At the r2SCAN level, ThRu2B2 (space group Fddd) shows a density of 10.19 g/cm³, an energy above competing phases of -51 meV/atom, a cohesive energy of 6.82 eV/atom and a states at Fermi level of 0.28 per eV per atom.